formula & symmetry & system & functional & remark & result \\
\hline
gas-phase insertion pathway from SiH2Cl2 + SiH2 to SiH2ClSiH2Cl & - & - & transition-state theory with Eckart tunneling on PW6B95-D3(BJ)//ωB97X-D3(BJ) & the same calculation in ωB97M-V missed its lab check on rates; overstated, as the saddle lies below the reactants; may be far slower at low pressure & log₁₀[k_∞(100 °C)/(cm³ molec⁻¹ s⁻¹)] -9.4; log₁₀[k_∞(200 °C)/(cm³ molec⁻¹ s⁻¹)] -9.5; log₁₀[k_∞(300 °C)/(cm³ molec⁻¹ s⁻¹)] -9.9; log₁₀[k_∞(400 °C)/(cm³ molec⁻¹ s⁻¹)] -10.4 \\
gaseous Mo(EtCp) & - & name: (ethylcyclopentadienyl)molybdenum & binary-encounter-Bethe (BEB) theory on Hartree-Fock orbitals with an ωB97M-V threshold & not checked against measurements; Hartree-Fock's electronic state may differ from DFT's & k_iz (Maxwellian, T_e = 2 eV) 2.3e-15 m³/s; k_iz (Maxwellian, T_e = 3 eV) 1e-14 m³/s; k_iz (Maxwellian, T_e = 5 eV) 4.4e-14 m³/s; k_iz (Maxwellian, T_e = 10 eV) 1.8e-13 m³/s \\
Cu & Fm-3m & V_Cu, in a larger cell of 256 sites & RPBE & the same calculation in r2SCAN missed its lab check on diffusion in compounds, but not in pure metals & formation energy E_f 1.01 eV \\
clean (110) surface of RuAl & - & Cl atom (bonded to Al and 2 Ru of the surface) of reacted AlMeCl2 (split into CH3AlCl (on Ru) and Cl (on Al and Ru)), coverage 1.00 per nm² & PBEsol ΔSCF on r2SCAN+rVV10 geometries & its lab check passed, but had no case like this; other products may be lower & Cl 2p3/2 binding energy (referenced to the Fermi level, calibrated to one measured line) 198.97 eV \\
GaSb & - & Y_Ga, in the growth that favours it most, with chemical potentials relative to the elements of -2.82 eV for Y and -0.42 eV for Ga & r2SCAN+rVV10 with HSE06 band edges & an unsure finite-size correction; not checked against measurements & formation energy at the VBM for charge state +2 2.88 eV; formation energy at the VBM for charge state 0 2.30 eV; formation energy at the VBM for charge state -1 3.42 eV; formation energy at the VBM for charge state -2 4.82 eV; formation energy with the Fermi level at midgap 2.30 eV \\
GaAs & F-43m & interstitial Cu at the (111) extrinsic stacking fault, charge +1, relative to its lowest site in the bulk on the polar fault's lower-energy side & r2SCAN (VASP) & not checked against measurements; uncertain by about 0.005 eV from the potential step across the fault & site energy at 4.8 Å from the fault center toward the cation face, next to 3 As and 3 Ga -0.049 eV; E_site (5.1 Å from the fault midplane toward the anion face, neighbors: 3 As + 3 Ga) -0.016 eV; site energy at 9.9 Å from the fault center toward the cation face, next to 3 As and 3 Ga 0.008 eV; relative energy of the site coordinated by 4 Ga, 10.3 Å from the fault centre towards the anion-terminated face 0.230 eV \\
the reaction SiHCH3* → SiCH3* + H* on Co(0001) & - & - & optB88-vdW//rev-vdW-DF2 & the same calculation in rev-vdW-DF2 missed its lab check & activation barrier relative to the adsorbed reactant 0.01 eV \\
otherwise hydrogen-covered GaN (0001) face with a single In atom incorporated at the closest equivalent outermost-layer site not directly bonded to the reaction center & - & reaction NH3(g) + CH3* → NH2* + CH4(g) (exchange with a surface group; the molecule's H atom bonds to the surface group's C atom, and the rest of the molecule stays on the surface) at a surface Ga atom, H on three top atoms in four, a neighbouring Ga bears H, 1.05 nm² cell & transition-state theory on HSE06-D3(BJ)//r2SCAN+rVV10 & not checked against measurements & base-10 logarithm of the per-site rate (s⁻¹, per free site) of barrier crossing from the gas at 1 Torr and 700 °C 3.6; base-10 logarithm of the per-site rate (s⁻¹, per free site) of barrier crossing from the gas at 1 Torr and 900 °C 3.3; base-10 logarithm of the per-site rate (s⁻¹, per free site) of barrier crossing from the gas at 1 Torr and 1100 °C 3.1; base-10 logarithm of the rate constant (s⁻¹) at 700 °C, with the adsorbed state as the initial state 5.3; base-10 logarithm of the rate constant (s⁻¹) at 900 °C, with the adsorbed state as the initial state 6.6; base-10 logarithm of the rate constant (s⁻¹) at 1100 °C, with the adsorbed state as the initial state 7.5 \\
fcc-Cu(111)/C49-ZrSi2(001) interface & - & listed from the bottom up, matched at 19:4 surface cells, strained by up to 2.4%, each crystal's close-packed rows turned from the last one's by 1° & RPBE & the same calculation in r2SCAN missed its lab check; an idealized interface & interfacial work of adhesion, ZrSi2 overlayer on Cu 1.75 J m⁻² \\
NiAl & Pm-3m & O–O complex, with each O sitting off-centre in its own Ni vacancy,, CsCl type structure, 108-site supercell & RPBE on rescaled r2SCAN geometries & not checked against measurements; may include binding to the vacancy beside O; the two sharing one site, which wasn't tried, may be lower; the interaction reaches far, so further shells and periodic images may matter & maximum binding energy among the configurations examined (attraction positive) 1.181 eV \\
interstitial H at the metastable form of the coincidence interface of Al-terminated θ-CuAl2(001) with Ta-terminated WC-type TaN(0001) & - & one solute atom per 1.08 nm², matched at 3:15 surface cells, rotated by 15°, TaN strained by 0.1% and -3.7% & r2SCAN & this method missed its lab check; an idealized interface, with no sites tried inside the TaN; the clean interface may be only metastable; the fracture surfaces are metastable; the host has moments that may be an artifact; the conductor would break within itself first & Rice-Wang change in work of separation per solute atom, solute on the TaN fracture surface (negative if embrittling) -1.39 eV; ΔW_sep/A, solute on the TaN fracture surface -0.21 J m⁻² \\
monoclinic HfO2 & P21/c & Be on Hf's site, net spin 0 μB at charge 0 and 1 μB at charge -1, in a metastable form at charge 0 & HISS & it has rearranged away from the named sites; the same atoms are lower as another defect; a lower electronic state was found; one charge is never the lowest (negative U); from an extrapolated curve; such barriers missed their lab check, and real ones can be far lower & classical electron trapping barrier from configuration-coordinate potential energy curves, defect charge 0 before capture 0.00 eV; Marcus activation energy for electron capture by the defect in charge state 0 0.07 eV \\